DFT results

Crystal, Space group, System, Theory, Lowest zone-center optical phonon frequency (negative if imaginary) [cm⁻¹], Direction-averaged optical dielectric constant, Long-wavelength refractive index n∞ averaged over polarisation directions
ordered Sn0.25Si0.75C, "P-43m, cubic", -2.4% uniaxial strain along [111], DFT (LDA), 222.0, 7.831, 2.798